According to one-shot HSE06 on r²SCAN+rVV10 orbitals and geometries, an unsupported 6-cation-layer HfO2 (-111) slab cleaved from the monoclinic P21/c phase (Hf-site Nd doping in the second metal layer, 2 Nd and 1 vacant O site per 44 Å² of film, uncapped) (remark: the same calculation in r2SCAN+rVV10 missed its lab check) has a segregation energy from the film's middle (negative if favorable) of -0.355 eV per Nd.